DFT results

Crystal & System & Theory & Remark & Principal ⁹¹Zr hyperfine value (smallest in size) [MHz] & Principal ⁹¹Zr hyperfine value (middle in size) [MHz] & Principal ⁹¹Zr hyperfine value (largest in size) [MHz] \\
\hline
baddeleyite (ZrO2) & carbon substitutional on oxygen neighboring a strontium substitutional on zirconium, charge +1, spin 1/2, on the O site with 3 Zr at a mean 2.09 Å, about C1 symmetry, nucleus: Zr with 7 O at 2.02 to 2.42 Å and 1 C at 2.77 Å, 2.77 Å from the atom with the most spin & HSE & this charge is never the stable one; the isotropic part is numerically unsure by about 3 MHz; the isotropic part lacks core polarization & 2.84 & 7.18 & 8.03 \\